Calculated properties

[r2SCAN] Hf3ZrO8 (hafnium zirconium oxide) in P2, (120) surface: surface formation energy = 1.59 J m-2
[r2SCAN] B2 MnNi(211): surface formation energy = 2.30 J m-2
[r2SCAN] intermetallic LiPd4Zn8(111) in I4/mmm: surface formation energy = 1.16 J m-2
[r2SCAN] YFe2Si2 (yttrium iron silicide) in I4/mmm, (103) surface: surface formation energy = 1.62 J m-2
[r2SCAN] Cd4OS3(120) in Pmn21: surface formation energy = 0.47 J m-2
[r2SCAN] CaCu6Ge2 (calcium copper germanide) in Cmcm, (011) surface: surface formation energy = 1.14 J m-2
[r2SCAN] Cs2HfTe3O12(01-12) in R-3m (remark: may be polar): surface formation energy = 1.37 J m-2
[r2SCAN] Co6InGe (cobalt indium germanide) in P4/mmm, (113) surface: surface formation energy = 1.70 J m-2
[r2SCAN] BaZnAsF(101) in P4/nmm: surface formation energy = 0.58 J m-2
[r2SCAN] CuBe2GaS4 (copper beryllium gallium sulfide) in I-4, (102) surface: surface formation energy = 0.63 J m-2